Q: What does DFT (LDA) give for the (110) surface of MgYPdAg (F-43m) (21.6 Å film)?
A: The D(E) averaged from about 0.2 eV below to about 0.2 eV above EF is 0.643 states/eV per atom.

Q: What does r²SCAN+SOC give for the (1 1 0) surface of Ir5MoV4 (P4/mmm, no. 123) (3.9 Å slab) (remark: doubtful)?
A: The D(E) averaged from about 0.2 eV below to about 0.2 eV above EF is 1.064 states/eV per atom.

Task: estimate the TM result for the (0001) surface of Fe3Mn (P6_3/mmc, no. 194) (3.9 Å slab).
Answer: D(E) averaged from about 0.2 eV below to about 0.2 eV above EF 1.139 states/eV per atom, DOS spin polarization near EF -62.03 % and highest spin moment of any atom 3.882 μ_B

Q: What does DFT-PBEsol give for InPd2Ti (Fm-3m, no. 225)?
A: The D(E) averaged from about 0.2 eV below to about 0.2 eV above EF is 0.829 states/eV per atom, the mean magnitude of the group velocity on the Fermi surface is 2.975 10⁵ m/s, the VRH shear modulus G is 30.92 GPa, the E_VRH is 87.25 GPa, the second-order elastic constant C11 is 173.4 GPa and the second-order elastic constant C12 is 158.0 GPa.

Q: What does DFT-r2SCAN give for FrPbSb (C2/m, no. 12)?
A: The D(E) averaged from about 0.2 eV below to about 0.2 eV above EF is 0.142 states/eV per atom.

Q: What does DFT-PBEsol give for the (11-20) surface of Co5Pd3 (R3m, no. 160) (3.9 Å slab)?
A: The D(E) averaged from about 0.2 eV below to about 0.2 eV above EF is 1.299 states/eV per atom, the DOS spin polarization near EF is -76.69 % and the highest spin moment of any atom is 2.111 μ_B.

Q: What does DFT-PBEsol give for the (110) surface of YScZnIn (F-43m) (10.0 Å film)?
A: The D(E) averaged from about 0.2 eV below to about 0.2 eV above EF is 0.967 states/eV per atom.

Q: What does AM05 give for the (1 1 0) surface of Ga2Ta3Zr (Fmm2, no. 42) (4.5 Å slab)?
A: The D(E) averaged from about 0.2 eV below to about 0.2 eV above EF is 0.783 states/eV per atom.

Q: What does HSEsol give for Ga3PdSn (P2_1/m, no. 11)?
A: The D(E) averaged from about 0.2 eV below to about 0.2 eV above EF is 0.280 states/eV per atom.

Q: What does HSEsol give for the (1 0 0) surface of Mo3Ti4 (C2/m, no. 12) (9.5 Å slab)?
A: The D(E) averaged from about 0.2 eV below to about 0.2 eV above EF is 0.841 states/eV per atom.

Task: estimate the DFT-HSE06 result for the (0001) surface of Mo2Ti (P-3m1, no. 164) (8.3 Å slab).
Answer: D(E) averaged from about 0.2 eV below to about 0.2 eV above EF 0.770 states/eV per atom

Q: What does r²SCAN+SOC give for the (0 1 0) surface of C6NbSc3Ta2 (C2/m, no. 12) (4.8 Å slab)?
A: The D(E) averaged from about 0.2 eV below to about 0.2 eV above EF is 0.433 states/eV per atom.